amorphous SiO2 with a surface OH density of 4.1 nm⁻², band of the Si-O stretch of OH bonded to Si (mixed with the bend of OH bonded to Si; motion of the slab's own bonds; the lower in wavenumber of 2 such; one mode per cell) at the reacting site after the step O-H* + SiCl4 → O-SiCl3* + HCl, 1.5 nm² surface cell by rev-vdW-DF2 (remark: not checked against measurements; one small patch, and a learned potential made the glass; the product may have lower forms) → infrared intensity (per cell, field normal to the surface) 53 km/mol